DFT results

HSE06 predicts that a Ge_Al-Ti_Al pair in w-aluminum nitride (charge +1, spin 1/2, about Cs symmetry, nucleus: Ge with 4 N at 1.86 to 1.89 Å, part of the defect, 3.24 Å from the atom with the most spin) (remark: the isotropic part lacks core polarization) has a principal ⁷³Ge hyperfine value (smallest in size) of -18.2 MHz, a principal ⁷³Ge hyperfine value (middle in size) of -18.3 MHz and a principal ⁷³Ge hyperfine value (largest in size) of -20.6 MHz.

HSE06 predicts that Ga on Ge's site next to a vacancy of Ge in diamond-cubic Ge (Fd-3m) (at the measured lattice, charge -2, spin 1/2, about Cs symmetry, nucleus: Ge with 4 Ge at 2.45 to 2.47 Å, 4.3 Å from the atom with the most spin, mean of 2 alike) (remark: probably depends on the cell's size; sensitive to the k-mesh; the isotropic part lacks core polarization) has a principal ⁷³Ge hyperfine value (smallest in size) of -4.81 MHz, a principal ⁷³Ge hyperfine value (middle in size) of -5.06 MHz and a principal ⁷³Ge hyperfine value (largest in size) of -11.3 MHz.